Computed values

r2SCAN run on LiNbWO6(001) (#113), top layer Li, then 2 O finished: surface energy = 0.30 J/m²
r2SCAN run on β-silicon nitride (#176), H(i)–H(i) finished: transition level above valence band (+2/0) = 0.66 eV, transition level above valence band (0/-2) = 4.45 eV
r2SCAN run on MnCo2Al4(0001) (#166), top layer Al, then Co finished: work function = 4.10 eV
r2SCAN+rVV10 run on Ba3PtS2(010) (#71), top layer Ba3PtS2, then Ba3PtS2 finished: outer atoms move out from slab middle (S) = -0.04 Å, outer atoms move out from slab middle (Ba) = -0.07 Å, outer atoms move out from slab middle (Pt) = -0.07 Å
r2SCAN with HSE06 band edges run on SrMg2N2 (#164), Li(Sr) (remark: further charges may be stable) finished: transition level above valence band (0/-1) = 0.32 eV, transition level below conduction band (0/-1) = 2.60 eV
r2SCAN+rVV10 run on MnPt2Te6 (#12) finished: nearest neighbours (Pt–Te) = 2.67 Å, nearest neighbours (Mn–Te) = 2.72 Å
r2SCAN run on Na3In(PO4)2(111) (#12), top layer a half-occupied layer of Na, then O, from the bulk band edges finished: ionization potential = 6.41 eV
r2SCAN with HSE06 band edges run on Ag10Si4O13 (P-1), Sr on Ag's site, site 2i at 0.21 0.17 0.56 finished: transition level above valence band (+1/0) = 1.58 eV, transition level below conduction band (+1/0) = 0.05 eV
r2SCAN run on Mn3GeC (I4/mcm), (101) surface, ending in Mn over MnGe finished: work function = 4.38 eV
r2SCAN with HSE06 band edges run on cristobalite-type boron arsenate, B(i) finished: unpaired electrons (charge +3) = 0.00, unpaired electrons (charge +2) = 1
HSE06 run on HZO (#7), F(O)–W(Hf), ordered mixed crystal (remark: shallow levels aren't counted) finished: highest stable charge = 3 e
HSE06 run on Zn3BeTe4(110) (#121), top layer ZnBeTe2, then Te, from the bulk band edges finished: ionization potential = 5.68 eV
r2SCAN run on Zn2SnGeP4 (I-4), (101) surface, ending in Zn over P, from the bulk band edges finished: ionization potential = 5.18 eV
r2SCAN run on Lu2O2(O2) (#12), (001) surface, top layer O, then Lu finished: surface energy = 1.19 J/m²
HSE06 run on brannerite-type CuV2O6 (C2/m), (111) surface, ending in O over 2 O, from the bulk band edges finished: ionization potential = 8.66 eV
r2SCAN run on Nb5Pd4P4(110) (#87), top layer NbP, then Pd finished: work function = 4.06 eV
HSE06 run on C10H12Br4N2Pb (C2/m), (010) surface, ending in half a plane of Br over 4 H, from the bulk band edges finished: ionization potential = 6.57 eV
r2SCAN run on ScTa4B6(021) (#65), top layer Sc, then Ta and, on the other side, top layer Ta, then Ta finished: mean surface energy = 4.13 J/m², mean tensile surface stress averaged over directions = 2.1 N/m
r2SCAN with HSE06 band edges run on tetragonal SrSnO3 (I4/mcm), interstitial Sn (remark: further charges may be stable) finished: zero phonon line (hole capture at charge +2) = 1.80 eV, relaxation energy (hole capture at charge +2) = 1.03 eV, mean phonon energy (hole capture at charge +2) = 49 meV, lower bound on the Huang Rhys factor (hole capture at charge +2) = 21.2, classical barrier to nonradiative capture (hole capture at charge +2) = 0.15 eV, emission peak if radiative (hole capture at charge +2) = 0.77 eV
r2SCAN run on FeCr2Te4(20-1) (#12), top layer Te, then Cr finished: outer atoms move out from slab middle (Te) = 0.00 Å
r2SCAN run on UIn3(111) (#221), top layer UIn3, then UIn3 finished: moment within spheres of topmost atoms (U) = 2.71 μB
r2SCAN+rVV10 run on La(H2PO2)3·H2O(010) (#2), top layer a half-occupied layer of H, then O, from the bulk band edges finished: ionization potential = 7.83 eV
r2SCAN with HSE06 band edges run on SbO(AsO4) (#19), V(O), 4a site at (0.19, 0.02, 0.81) finished: unpaired electrons (charge +2) = 0.00, unpaired electrons (charge 0) = 0.00, unpaired electrons (charge -1) = 1
r2SCAN with HSE06 band edges run on Ba2MgSi2O7 (P-421m), Al on Mg's site, in the growth that favours it most finished: formation energy with Fermi level in mid gap = -1.09 eV